- NaAlGe (space group P4/nmm), (100) surface, 10.5 Å film: PBE+D3(BJ) work function Φ 3.50 eV
- zirconium nickel silicide (ZrNiSi2) (space group Pmn21, No. 31), (100) facet, 7.7 Å film: PBE work function Φ 4.02 eV
- antifluorite Ir2P(111), 6.5 Å film: PBE work function Φ 4.91 eV
- CoFe (space group Cmmm), (010) surface, 6.0 Å film: PBE work function Φ 3.90 eV
- MoReNi4 intermetallic (space group C2/m, No. 12), (100) facet, 3.8 Å film: PBEsol work function Φ 4.65 eV
- TaMoN (space group P4/nmm), (100) surface, 6.2 Å film: PBE work function Φ 3.84 eV
- TiReFeCo (space group P4mm), (110) surface, 8.3 Å film: LDA work function Φ 4.78 eV
- cobalt nickel arsenide (CoNiAs2) (space group Pnnm, No. 58), (001) facet, 9.1 Å film: PBEsol work function Φ 5.05 eV